DFT results

Task: estimate the PBEsol result for monoclinic AgHg2ScSe3S (space group Cm, monoclinic) (remark: without LO-TO splitting).
Answer: maximum zone-center phonon frequency (no LO-TO splitting) 332 cm^-1

Task: estimate the r2SCAN+D3(BJ) result for TiSi5C6 (space group P3m1) (remark: without LO-TO splitting).
Answer: maximum zone-center phonon frequency (no LO-TO splitting) 932 cm^-1